{"compound": "trigonal AlSnO3 (aluminum tin oxide)", "space_group": "P-31m, trigonal", "system": "(10-10) surface, slab thickness = 8.6 Å", "method": "mBEEF", "E_vac − E_VBM [eV]": 7.54}
{"compound": "monoclinic Pd-In compound Pd5In6", "space_group": "C2/m, monoclinic", "system": "neutral missing In atom (v_In) (13-fold site), 33-atom supercell", "method": "r²SCAN", "mean outward NN displacement Δr around the defect [Å]": -0.023, "maximum host-atom displacement Δr_max [Å]": 0.222}